Calculated properties

When the Al–Cl scission step Al(CH3CH(CH2)CH3)3Cl* → Al(CH3CH(CH2)CH3)3* + Cl* on the Al/Cu termination of η2-CuAl(001) (axes b < c < a) is calculated with harmonic transition-state theory on r2SCAN+rVV10//rev-vdW-DF2 (remark: the same calculation in rev-vdW-DF2 missed its lab check on barriers; a pose with a barely broken bond is lower), the log10 of the backward rate constant in s⁻¹ (300 °C, per site at unit coverages) is 5.5.
We ran r2SCAN with a full core hole on an O atom (of a hydroxyl; neighbours Zn at 1.90 Å (which has 4 O), Zn at 2.06 Å (4 O), In at 2.32 Å (6 O); H at 1.008 Å; 1.01 Å from the defect) at interstitial H (charge +1; as a hydroxyl; nearest metals Zn at 2.4 Å, Zn at 2.6 Å, Zn at 2.8 Å, Ga at 2.9 Å and In at 3.0 Å) in amorphous phase of In-Ga-Zn-O with 1:1:2 cation stoichiometry (smeared by 1 eV, energy axis anchored to the peak position measured for ZnO) (remark: such values missed their lab check; a learned potential made the glass; includes a lasting rearrangement of the glass) and found that its onset of the O K-edge absorption (where the cross-section reaches 0.25 Mb) is 533.76 eV, its centroid of the O K-edge absorption (over 528 to 548 eV) is 539.67 eV, its peak energy of the O K-edge absorption (1st of 4 peaks) is 535.2 eV, its peak energy of the O K-edge absorption (2nd of 4 peaks) is 539.6 eV, its peak energy of the O K-edge absorption (3rd of 4 peaks) is 541.8 eV and its peak energy of the O K-edge absorption (4th of 4 peaks) is 545.1 eV.
We ran r2SCAN+rVV10 on the ligand transfer F* + Ga(NMe2)3 → NMe2* + GaF(NMe2)2, which hands NMe2 to a top In atom (originally bonded to 6 F) on InF3(01-12) (1.17 nm² supercell) (remark: this method missed its lab check on barriers; a higher saddle may lie on the way; a lower path may exist; its electronic state is in doubt; the saddle may be that of another motion) and found that its reverse barrier (from an intermediate) is 1.09 eV.
We ran DFT-r2SCAN on a free-standing 0.48 nm thick (110) film of HfN in Fm-3m (3 atomic layers) (remark: magnetic here, unlike the bulk, perhaps spuriously) and found that its relaxed interlayer spacing (layers 1 and 2 from the top) is 1.526 Å and its relaxed interlayer spacing (layers 2 and 3 from the top) is 1.526 Å.
When one impact of a neutral 50 eV Ar atom on bare Ru(0001) surface (normally incident, aimed 0.77 Å from a top-layer Ru atom and 1.30 Å from one 2.0 Å deep, substrate temperature 0 K, depths relative to the highest substrate atom, negative above it) is calculated with r2SCAN molecular dynamics (remark: one trajectory, not a mean), the gain in potential energy (at 0.8 fs) is -0.03 eV, the gain in potential energy (at 5 fs) is -0.02 eV, the gain in potential energy (at 9.2 fs) is 0.16 eV, the gain in potential energy (at 13.4 fs) is 1.34 eV, the gain in potential energy (at 17.8 fs) is 10.84 eV and the gain in potential energy (at 22 fs) is 27.86 eV.
We ran DFT-r2SCAN on beryllium selenide (BeSe) in F-43m ([111] tensile deformation with full transverse and shear relaxation) and found that its distance between the Be-Se neighbours that the load stretches most (at 12.5% tensile strain) is 2.551 Å, its distance between the Be-Se neighbours that the load stretches most (at 13.8% tensile strain) is 2.605 Å and its distance between the Be-Se neighbours that the load stretches most (at 15% tensile strain) is 2.663 Å.
When the open step edge parallel to [1-100] between (0001) terraces of titanium (Ti) in P6_3/mmc (vicinal (1 1 -2 11), 8.0 Å terraces, step height 1 ML, no reconstruction, avg. of 2 alternating steps) is calculated with DFT-PBEsol (remark: the same calculation in r2SCAN+rVV10 missed its lab check), the step formation energy per period is 490 meV and the step formation energy per length is 97.6 meV/Å.
We ran DD-r2SCAN on a chromium atom occupying a tin lattice site (CrSn) in cassiterite (tin(IV) oxide) (global-minimum configuration found for each charge state) (remark: the supercell may bias an open shell's anisotropy; not checked against measurements) and found that its lowest principal value of the elastic dipole (positive if it expands the crystal) (charge -1, Fermi level at the valence band top) is -7.2 eV, its middle principal value of the elastic dipole (positive if it expands the crystal) (charge -1, Fermi level at the valence band top) is -5.4 eV and its highest principal value of the elastic dipole (positive if it expands the crystal) (charge -1, Fermi level at the valence band top) is -3.6 eV.
We ran DFT-r2SCAN on an As dangling bond (backed by one Al, one Ga and one In) with added SH near the interface of Al2O3 on As-terminated In0.5Ga0.5As(001) (0.8 Å into the In0.5Ga0.5As from interface 2, the lower As-terminated (001) face of In0.5Ga0.5As against Al2O3) (remark: one site in one model; shallow levels aren't counted; a lower structure may be missing; the passivant also bonds to other atoms; includes a wider rearrangement of the stack; a nearby site is lower; a lower state of another sort isn't counted) and found that its stable charge across the gap of In0.5Ga0.5As is 0.00 e.
We ran r2SCAN+rVV10 on initially unpassivated ZrN(100) with chlorine adsorbed to an areal density of 9.5 atoms/nm² (0.84 nm² supercell) and found that its mean Bader charge (added Cl bonded to 1 Zr) is -0.58 e and its mean Cl-Zr bond length (added Cl bonded to 1 Zr) is 2.342 Å.
We ran r2SCAN+rVV10 on the reaction H2O(g) → O(surface) + H2(g) on initially bare Ag(100), after adsorbing 6.0 O per nm² (1.33 nm² cell) (remark: this method missed its lab check) and found that its mean reaction energy (from zero up to this coverage) is 1.64 eV.
We ran rev-vdW-DF2 on the band of the antisymmetric deformation of CH3 bonded to three Mo (mixed with the umbrella of CH3 bonded to three Mo; the lower in wavenumber of 2 such; one mode per cell) at the reacting site after the step OMe* → O* + CH3* (earlier: OMe is adsorbed alone) on bare Mo(110) surface (1.1 nm² surface cell) (remark: not checked against measurements; the product may have lower forms) and found that its infrared intensity (per cell, field normal to the surface) is 3.6 km/mol.
When solid Hf2(C8H14NO2)2(OiPr)6 (C8H14NO2 has SMILES COCCN=C(C)C=C(C)[O-]) (molecular crystal, space group P-1, 1 formula unit per primitive cell, hypothetical packing copied from the Zr analogue) is calculated with rev-vdW-DF2 (remark: this method missed its lab check on differences between like compounds; melting and decomposition are ignored; this method overstates metal-organics' vapor pressures, on average over tenfold; this functional's sublimation energies depend on the pseudopotentials), the log10 of the vapor pressure in Pa (25 °C) is -7.9, the log10 of the vapor pressure in Pa (125 °C) is -0.6, the log10 of the vapor pressure in Pa (175 °C) is 1.8, the log10 of the vapor pressure in Pa (225 °C) is 3.7 and the sublimation temperature at a vapor pressure of 1 Torr is 455 K.
When gaseous In(iPr-fmd)2 (name: bis(N,N'-diisopropylformamidinato)indium) is calculated with G0W0@ωB97X-D3(BJ)//ωB97X-D3(BJ) (remark: not checked against measurements), the binding energy of occupied level 19 (counted from the highest, with levels of like energy grouped) is 16.3 eV, the binding energy of occupied level 20 (counted from the highest, with levels of like energy grouped) is 18.3 eV, the binding energy of occupied level 21 (counted from the highest, with levels of like energy grouped) is 18.5 eV, the binding energy of occupied level 22 (counted from the highest, with levels of like energy grouped) is 18.5 eV, the binding energy of occupied level 23 (counted from the highest, with levels of like energy grouped) is 19.9 eV and the binding energy of occupied level 24 (counted from the highest, with levels of like energy grouped) is 22.1 eV.
When the nitrogen–titanium complex (N_i–Ti_Hf) in monoclinic hafnium(IV) oxide (total magnetic moment 0 μB for q = +3 and 1 μB for q = +2, metastable configuration at q = +3) is calculated with HISS (remark: from an extrapolated curve; such barriers missed their lab check, and real ones can be far lower), the classical capture barrier from the configuration-coordinate curves (electron capture at charge +3) is 1.98 eV.
When the vacancy–arsenic complex (VGa–AsGa) in zincblende gallium monoarsenide (charge 0, spin 1/2, about C1 symmetry, nucleus: As with 4 Ga at 2.45 to 2.48 Å, 4.05 Å from the atom with the most spin) is calculated with DFT-HSE06 (remark: probably depends on the cell's size; the isotropic part lacks core polarization; in a test radical the isotropic part was over 25% off the all-electron value), the principal ⁷⁵As hyperfine value (smallest in size) is 1.06 MHz, the principal ⁷⁵As hyperfine value (middle in size) is 2.10 MHz and the principal ⁷⁵As hyperfine value (largest in size) is 60.2 MHz.